r2SCAN meta-GGA run on hexagonal LaPd6Si3 in P63/m finished: ΔEf = -0.79 eV/atom
r2SCAN meta-GGA run on monoclinic TiIn2Ge in P21/c finished: ΔEf = -0.30 eV/atom
r2SCAN meta-GGA run on monoclinic Sr2Ca3O5 in P21/m finished: ΔEf = -3.09 eV/atom
r2SCAN+rVV10 run on monoclinic Ni2TiTe3 in P21/m finished: ΔEf = -0.47 eV/atom
HSE06 hybrid DFT run on Mg4VO5 in R-3m finished: ΔEf = -2.74 eV/atom
r2SCAN meta-GGA run on triclinic La2CuSiN4 in P-1 finished: ΔEf = -1.12 eV/atom
r2SCAN meta-GGA run on orthorhombic BaCoN in Pnma finished: ΔEf = -0.55 eV/atom
r2SCAN+rVV10 run on α-Bi2O2(SeO3) in Aem2, treated as non-magnetic finished: ΔEf = -1.26 eV/atom [experimental value: Bi2O2(SeO3) (Aem2): formation enthalpy -884.5 kJ/mol, or -1.146 eV/atom (polycrystal, 298.15 K, decomposition equilibrium)]
r2SCAN+rVV10 run on monoclinic Sc2MgGeP4 in P21 finished: ΔEf = -0.81 eV/atom
r2SCAN+U run on orthorhombic FeO2 in Ima2 finished: ΔEf = -0.94 eV/atom
HSE06+D3 run on LaNbF7 in P21/c finished: ΔEf = -3.64 eV/atom
r2SCAN+rVV10 run on trigonal TiSnAs2 in P-3m1, treated as non-magnetic finished: ΔEf = -0.46 eV/atom
r2SCAN meta-GGA run on rhombohedral GaTi3N4 in R-3m finished: ΔEf = -1.40 eV/atom
r2SCAN meta-GGA run on rhombohedral LiSbF6 in R-3 finished: ΔEf = -2.74 eV/atom
r2SCAN meta-GGA run on BaCaTc2O6 in R3 finished: ΔEf = -2.37 eV/atom
r2SCAN meta-GGA run on Sr4ZnO5 in Pca21 finished: ΔEf = -2.69 eV/atom
r2SCAN meta-GGA run on orthorhombic MnGa2Si3 in Cmmm finished: ΔEf = -0.06 eV/atom
r2SCAN meta-GGA run on monoclinic Gd3Nb4O3 in C2/m finished: ΔEf = -1.51 eV/atom
r2SCAN+rVV10 run on trigonal HgBe4Se5 in P3 finished: ΔEf = -0.75 eV/atom
r2SCAN meta-GGA run on hexagonal Y2MgO4 in P63/mmc finished: ΔEf = -3.51 eV/atom
r2SCAN meta-GGA run on Ta3AgSi in P21/m finished: ΔEf = -0.34 eV/atom
r2SCAN meta-GGA run on orthorhombic SrNb2O5 in Cmmm finished: ΔEf = -3.00 eV/atom
r2SCAN meta-GGA run on monoclinic Ti3N4 in C2/m finished: ΔEf = -1.59 eV/atom
r2SCAN+rVV10 run on tetragonal Fe2AlSb in P4/mmm finished: ΔEf = 0.18 eV/atom
r2SCAN meta-GGA run on GeRuO4 in C2/m finished: ΔEf = -1.42 eV/atom
r2SCAN meta-GGA run on orthorhombic K2TiAs2 in Ibam finished: ΔEf = -0.83 eV/atom
r2SCAN+rVV10 run on trigonal SrSn8 in P-3m1 finished: ΔEf = -0.18 eV/atom
r2SCAN meta-GGA run on rhombohedral LaSc3InN5 in R3m finished: ΔEf = -1.48 eV/atom
r2SCAN+rVV10 run on triclinic GaReI6 in P-1 finished: ΔEf = -0.28 eV/atom
r2SCAN meta-GGA run on trigonal FeNi9Al2 in P-3m1 finished: ΔEf = -0.32 eV/atom
r2SCAN+rVV10 run on monoclinic RuSbTe4 in P21/m finished: ΔEf = -0.19 eV/atom
r2SCAN meta-GGA run on rhombohedral CrRu4Ga2Al in R-3m finished: ΔEf = -0.35 eV/atom